Calculated properties

Calculations on CTiO₄ in Pmn2₁ with DFT (PBE) yield a m_e* of 1.56 m0. With DFT (PBEsol), we obtain for cubic CsPbBr3 in Pm-3m (+3% uniaxial strain along [110], other dimensions held) (remark: doubtful: the result may have an error that comes from the set-up or the analysis) a m_e* of 0.22 m0. With DFT (PBEsol), we obtain for AlInSc₂N₄ in Pmmm a m_e* of 0.26 m0. With WC, we obtain for Ti₃Na₂Cl₈ in R3m (remark: doubtful) a m_e* of 4.20 m0. With DFT (PBE), we obtain for Ta₂ScLuO₈ in Cm (-3% axial strain along [100] at fixed cross-section) a m_e* of 0.95 m0. Calculations on SnSiO4 in C2 with PBE+D3(BJ) yield a m_e* of 0.61 m0. Calculations on BaO₂ (barium peroxide) in Pnma with DFT (PBE) yield a m_e* of 0.95 m0. Calculations on HfTiO4 in C2/m (+3% uniaxial strain along [010], other dimensions held) with DFT (PBE) yield a m_e* of 0.88 m0. With LDA (VWN), we obtain for Bi₂Mg₂Ca in P-3m1 (uniaxial [0001] strain of -1.5%) a m_e* of 0.03 m0. With r²SCAN+D3(BJ), we obtain for Zr₂BiKO₆ in C2/m a m_e* of 1.40 m0. Calculations on Zn₂CdMgO₄ in P3m1 (uniaxial [11-20] strain of -2%) with DFT (PBE) yield a m_e* of 0.17 m0. With PBE+D3(BJ), we obtain for SnSSe in P3m1 (+1.2% uniaxial strain along [1-100]) a m_e* of 0.31 m0.